Computed values

compound & space group & theory & result \\
\hline
KNa2CuO2 & I4mm & r2SCAN+rVV10 & energy of the self-trapped hole level above the valence band maximum 1.21 eV; self-trapped hole (STH) binding energy 0.482 eV \\
TiCuAl (010) surface & Amm2 & DFT (r2SCAN) & work function 4.46 eV \\
ThRu3C (110) surface & Pm-3m & r2SCAN+rVV10 & E_surf 2.61 J/m^2 \\
Ba16Co15GaO48 & P-1 & r2SCAN+U & formation enthalpy -1.97 eV/atom \\
AgCuGa2Te2Se2 & C2 & hybrid DFT (HSE06) & hole Fermi surface complexity factor (HSE06) 1.0; smallest eigenvalue of the HSE06 hole effective mass tensor 0.25 mₑ; HSE06-calculated hole mass mh along the highest-mass direction 0.82 mₑ; smallest HSE06 direct gap between the top two valence bands near the band edge 0.07 eV; assured HSE06 complexity factor for holes 1.0; assured hole density-of-states effective mass (HSE06) 0.42 mₑ \\
Ca2V3O8 & C2/m & r2SCAN+U & OH* binding free energy ΔG_OH -0.12 eV; OER overpotential 1.69 V; reaction free energy of the OH* → O* step 0.61 eV; absolute deviation of ΔG_O − ΔG_OH from 1.6 eV 0.99 eV \\
Ca2HfO4 & Pbca & r2SCAN+rVV10 & K0 140 GPa \\
K3AgF6 & P2_1/c & DFT (r2SCAN) & K0 38 GPa \\